Cu2Mn2AsSb (P4mm) by PET-OMat-S (machine-learned potential) → enthalpy of formation 0.1 eV atom⁻¹
TaNbSe5 (Cm) by PBE → enthalpy of formation -0.5 eV atom⁻¹